{"compound": "hexagonal potassium cadmium oxide (K₆CdO₄)", "space_group": "P6₃mc, #186", "method": "DFT (r2SCAN)", "vibrational free energy (50 K) [meV/atom]": 33, "vibrational free energy (100 K) [meV/atom]": 30, "vibrational free energy (200 K) [meV/atom]": 11, "vibrational free energy (298 K) [meV/atom]": -18, "vibrational free energy (600 K) [meV/atom]": -150, "vibrational free energy (1000 K) [meV/atom]": -383}
{"compound": "CuPt-type InGaAs₂", "method": "r2SCAN+rVV10", "vibrational free energy (50 K) [meV/atom]": 29, "vibrational free energy (100 K) [meV/atom]": 24, "vibrational free energy (200 K) [meV/atom]": 3, "vibrational free energy (298 K) [meV/atom]": -29, "vibrational free energy (600 K) [meV/atom]": -171, "vibrational free energy (1000 K) [meV/atom]": -418}
{"compound": "Sr2CoRuO6", "space_group": "C2/m", "method": "r2SCAN+U", "vibrational free energy (50 K) [meV/atom]": 58, "vibrational free energy (100 K) [meV/atom]": 56, "vibrational free energy (200 K) [meV/atom]": 45, "vibrational free energy (298 K) [meV/atom]": 26, "vibrational free energy (600 K) [meV/atom]": -69, "vibrational free energy (1000 K) [meV/atom]": -253}
{"compound": "monoclinic barium silver scandium telluride (BaAgScTe₃)", "space_group": "P2₁/m, #11", "method": "r2SCAN+rVV10", "vibrational free energy (50 K) [meV/atom]": 18, "vibrational free energy (100 K) [meV/atom]": 11, "vibrational free energy (200 K) [meV/atom]": -18, "vibrational free energy (298 K) [meV/atom]": -59, "vibrational free energy (600 K) [meV/atom]": -230, "vibrational free energy (1000 K) [meV/atom]": -515}
{"compound": "tetragonal silver gold oxide (AgAu₂O₄)", "space_group": "I4₁/a, #88", "method": "DFT (r2SCAN)", "vibrational free energy (50 K) [meV/atom]": 60, "vibrational free energy (100 K) [meV/atom]": 58, "vibrational free energy (200 K) [meV/atom]": 45, "vibrational free energy (298 K) [meV/atom]": 25, "vibrational free energy (600 K) [meV/atom]": -73, "vibrational free energy (1000 K) [meV/atom]": -260}
{"compound": "orthorhombic K₂CrOF₅", "space_group": "Cmcm, #63", "method": "r2SCAN+U", "vibrational free energy (50 K) [meV/atom]": 50, "vibrational free energy (100 K) [meV/atom]": 47, "vibrational free energy (200 K) [meV/atom]": 30, "vibrational free energy (298 K) [meV/atom]": 5, "vibrational free energy (600 K) [meV/atom]": -111, "vibrational free energy (1000 K) [meV/atom]": -322}
{"compound": "tetragonal CuHg₂BSe₄", "space_group": "I-4, #82", "method": "DFT (r2SCAN)", "vibrational free energy (50 K) [meV/atom]": 30, "vibrational free energy (100 K) [meV/atom]": 24, "vibrational free energy (200 K) [meV/atom]": -1, "vibrational free energy (298 K) [meV/atom]": -37, "vibrational free energy (600 K) [meV/atom]": -189, "vibrational free energy (1000 K) [meV/atom]": -449}
{"compound": "MgFe(SeO4)2", "space_group": "I-4m2", "method": "r2SCAN+U", "vibrational free energy (50 K) [meV/atom]": 72, "vibrational free energy (100 K) [meV/atom]": 70, "vibrational free energy (200 K) [meV/atom]": 59, "vibrational free energy (298 K) [meV/atom]": 41, "vibrational free energy (600 K) [meV/atom]": -48, "vibrational free energy (1000 K) [meV/atom]": -222}
{"compound": "epsilon-bismuth oxide", "space_group": "Pccn, #56", "method": "DFT (r2SCAN)", "vibrational free energy (50 K) [meV/atom]": 50, "vibrational free energy (100 K) [meV/atom]": 46, "vibrational free energy (200 K) [meV/atom]": 29, "vibrational free energy (298 K) [meV/atom]": 3, "vibrational free energy (600 K) [meV/atom]": -114, "vibrational free energy (1000 K) [meV/atom]": -327}
{"compound": "Gd2S3-type scandium oxide", "method": "DFT (r2SCAN)", "vibrational free energy (50 K) [meV/atom]": 68, "vibrational free energy (100 K) [meV/atom]": 67, "vibrational free energy (200 K) [meV/atom]": 61, "vibrational free energy (298 K) [meV/atom]": 47, "vibrational free energy (600 K) [meV/atom]": -31, "vibrational free energy (1000 K) [meV/atom]": -189}
{"compound": "tetragonal Y₂VO₄(AsO₄)", "space_group": "I-4m2, #119", "method": "DFT (r2SCAN)", "vibrational free energy (50 K) [meV/atom]": 73, "vibrational free energy (100 K) [meV/atom]": 72, "vibrational free energy (200 K) [meV/atom]": 63, "vibrational free energy (298 K) [meV/atom]": 47, "vibrational free energy (600 K) [meV/atom]": -37, "vibrational free energy (1000 K) [meV/atom]": -202}
{"compound": "Gd4Zr3O12", "space_group": "P-1", "method": "DFT (r2SCAN)", "vibrational free energy (50 K) [meV/atom]": 60, "vibrational free energy (100 K) [meV/atom]": 59, "vibrational free energy (200 K) [meV/atom]": 49, "vibrational free energy (298 K) [meV/atom]": 32, "vibrational free energy (600 K) [meV/atom]": -59, "vibrational free energy (1000 K) [meV/atom]": -236}
{"compound": "rhombohedral Ca₂YSbO₆", "space_group": "R-3, #148", "method": "DFT (r2SCAN)", "vibrational free energy (50 K) [meV/atom]": 62, "vibrational free energy (100 K) [meV/atom]": 60, "vibrational free energy (200 K) [meV/atom]": 51, "vibrational free energy (298 K) [meV/atom]": 33, "vibrational free energy (600 K) [meV/atom]": -57, "vibrational free energy (1000 K) [meV/atom]": -233}
{"compound": "double perovskite Tb₂NiMnO₆", "method": "r2SCAN+U", "vibrational free energy (50 K) [meV/atom]": 65, "vibrational free energy (100 K) [meV/atom]": 63, "vibrational free energy (200 K) [meV/atom]": 55, "vibrational free energy (298 K) [meV/atom]": 39, "vibrational free energy (600 K) [meV/atom]": -47, "vibrational free energy (1000 K) [meV/atom]": -216}
{"compound": "Cs2V2O6·H2O", "space_group": "Pbcm", "method": "DFT (r2SCAN)", "vibrational free energy (50 K) [meV/atom]": 100, "vibrational free energy (100 K) [meV/atom]": 96, "vibrational free energy (200 K) [meV/atom]": 80, "vibrational free energy (298 K) [meV/atom]": 57, "vibrational free energy (600 K) [meV/atom]": -48, "vibrational free energy (1000 K) [meV/atom]": -237}
{"compound": "CuPt-ordered Ga₂AsP", "method": "DFT (r2SCAN)", "vibrational free energy (50 K) [meV/atom]": 40, "vibrational free energy (100 K) [meV/atom]": 37, "vibrational free energy (200 K) [meV/atom]": 21, "vibrational free energy (298 K) [meV/atom]": -4, "vibrational free energy (600 K) [meV/atom]": -123, "vibrational free energy (1000 K) [meV/atom]": -339}
{"compound": "rhombohedral calcium iron rhodium oxide (Ca₃FeRhO₆)", "space_group": "R-3c, #167", "method": "r2SCAN+U", "vibrational free energy (50 K) [meV/atom]": 60, "vibrational free energy (100 K) [meV/atom]": 59, "vibrational free energy (200 K) [meV/atom]": 50, "vibrational free energy (298 K) [meV/atom]": 33, "vibrational free energy (600 K) [meV/atom]": -56, "vibrational free energy (1000 K) [meV/atom]": -230}
{"compound": "In4Sn3O12", "space_group": "P1", "method": "DFT (r2SCAN)", "vibrational free energy (50 K) [meV/atom]": 64, "vibrational free energy (100 K) [meV/atom]": 63, "vibrational free energy (200 K) [meV/atom]": 53, "vibrational free energy (298 K) [meV/atom]": 36, "vibrational free energy (600 K) [meV/atom]": -52, "vibrational free energy (1000 K) [meV/atom]": -225}
{"compound": "half-Heusler TiPtSn", "method": "DFT (r2SCAN)", "vibrational free energy (50 K) [meV/atom]": 31, "vibrational free energy (100 K) [meV/atom]": 27, "vibrational free energy (200 K) [meV/atom]": 9, "vibrational free energy (298 K) [meV/atom]": -20, "vibrational free energy (600 K) [meV/atom]": -153, "vibrational free energy (1000 K) [meV/atom]": -388}
{"compound": "monoclinic CsAgPSe₃", "space_group": "P2₁/c, #14", "method": "r2SCAN+rVV10", "vibrational free energy (50 K) [meV/atom]": 26, "vibrational free energy (100 K) [meV/atom]": 18, "vibrational free energy (200 K) [meV/atom]": -10, "vibrational free energy (298 K) [meV/atom]": -49, "vibrational free energy (600 K) [meV/atom]": -211, "vibrational free energy (1000 K) [meV/atom]": -486}
{"compound": "tetragonal lanthanum silver oxysulfide", "space_group": "P4bm, #100", "method": "DFT (r2SCAN)", "vibrational free energy (50 K) [meV/atom]": 35, "vibrational free energy (100 K) [meV/atom]": 31, "vibrational free energy (200 K) [meV/atom]": 11, "vibrational free energy (298 K) [meV/atom]": -20, "vibrational free energy (600 K) [meV/atom]": -154, "vibrational free energy (1000 K) [meV/atom]": -391}
{"compound": "CrB-type calcium monosilicide", "space_group": "Cmcm, #63", "method": "DFT (r2SCAN)", "vibrational free energy (50 K) [meV/atom]": 39, "vibrational free energy (100 K) [meV/atom]": 37, "vibrational free energy (200 K) [meV/atom]": 23, "vibrational free energy (298 K) [meV/atom]": -1, "vibrational free energy (600 K) [meV/atom]": -115, "vibrational free energy (1000 K) [meV/atom]": -326}
{"compound": "tetragonal magnesium indium aluminum telluride (MgInAlTe₄)", "space_group": "I-4, #82", "method": "r2SCAN+rVV10", "vibrational free energy (50 K) [meV/atom]": 26, "vibrational free energy (100 K) [meV/atom]": 19, "vibrational free energy (200 K) [meV/atom]": -7, "vibrational free energy (298 K) [meV/atom]": -44, "vibrational free energy (600 K) [meV/atom]": -199, "vibrational free energy (1000 K) [meV/atom]": -466}
{"compound": "ZrPN3", "space_group": "C2/c", "method": "DFT (r2SCAN)", "vibrational free energy (50 K) [meV/atom]": 95, "vibrational free energy (100 K) [meV/atom]": 94, "vibrational free energy (200 K) [meV/atom]": 89, "vibrational free energy (298 K) [meV/atom]": 78, "vibrational free energy (600 K) [meV/atom]": 14, "vibrational free energy (1000 K) [meV/atom]": -122}
{"compound": "hexagonal Cs₂TiGe₃O₉", "space_group": "P6₃/m, #176", "method": "DFT (r2SCAN)", "vibrational free energy (50 K) [meV/atom]": 66, "vibrational free energy (100 K) [meV/atom]": 63, "vibrational free energy (200 K) [meV/atom]": 50, "vibrational free energy (298 K) [meV/atom]": 30, "vibrational free energy (600 K) [meV/atom]": -68, "vibrational free energy (1000 K) [meV/atom]": -253}
{"compound": "triclinic SbOF₃", "space_group": "P-1, #2", "method": "r2SCAN+rVV10", "vibrational free energy (50 K) [meV/atom]": 63, "vibrational free energy (100 K) [meV/atom]": 60, "vibrational free energy (200 K) [meV/atom]": 48, "vibrational free energy (298 K) [meV/atom]": 28, "vibrational free energy (600 K) [meV/atom]": -69, "vibrational free energy (1000 K) [meV/atom]": -254}
{"compound": "orthorhombic sodium amidoborane", "space_group": "Pbca, #61", "method": "r2SCAN+rVV10", "vibrational free energy (50 K) [meV/atom]": 202, "vibrational free energy (100 K) [meV/atom]": 201, "vibrational free energy (200 K) [meV/atom]": 195, "vibrational free energy (298 K) [meV/atom]": 184, "vibrational free energy (600 K) [meV/atom]": 131, "vibrational free energy (1000 K) [meV/atom]": 22}
{"compound": "monoclinic copper nickel oxide (CuNiO₂)", "space_group": "C2/m, #12", "method": "r2SCAN+U", "vibrational free energy (50 K) [meV/atom]": 60, "vibrational free energy (100 K) [meV/atom]": 59, "vibrational free energy (200 K) [meV/atom]": 50, "vibrational free energy (298 K) [meV/atom]": 34, "vibrational free energy (600 K) [meV/atom]": -54, "vibrational free energy (1000 K) [meV/atom]": -227}
{"compound": "tetragonal zinc gallium aluminum selenide (ZnGaAlSe₄)", "space_group": "I-4, #82", "method": "DFT (r2SCAN)", "vibrational free energy (50 K) [meV/atom]": 32, "vibrational free energy (100 K) [meV/atom]": 28, "vibrational free energy (200 K) [meV/atom]": 9, "vibrational free energy (298 K) [meV/atom]": -22, "vibrational free energy (600 K) [meV/atom]": -157, "vibrational free energy (1000 K) [meV/atom]": -395}
{"compound": "CaAl2SiO6", "space_group": "Cc", "method": "DFT (r2SCAN)", "vibrational free energy (50 K) [meV/atom]": 89, "vibrational free energy (100 K) [meV/atom]": 88, "vibrational free energy (200 K) [meV/atom]": 83, "vibrational free energy (298 K) [meV/atom]": 73, "vibrational free energy (600 K) [meV/atom]": 8, "vibrational free energy (1000 K) [meV/atom]": -130}
{"compound": "monoclinic Tl₄SiS₄", "space_group": "Cc, #9", "method": "r2SCAN+rVV10", "vibrational free energy (50 K) [meV/atom]": 26, "vibrational free energy (100 K) [meV/atom]": 17, "vibrational free energy (200 K) [meV/atom]": -14, "vibrational free energy (298 K) [meV/atom]": -55, "vibrational free energy (600 K) [meV/atom]": -225, "vibrational free energy (1000 K) [meV/atom]": -509}
{"compound": "trigonal strontium magnesium nickel fluoride (SrMgNiF₆)", "space_group": "P-31c, #163", "method": "r2SCAN+U", "vibrational free energy (50 K) [meV/atom]": 50, "vibrational free energy (100 K) [meV/atom]": 48, "vibrational free energy (200 K) [meV/atom]": 36, "vibrational free energy (298 K) [meV/atom]": 16, "vibrational free energy (600 K) [meV/atom]": -87, "vibrational free energy (1000 K) [meV/atom]": -280}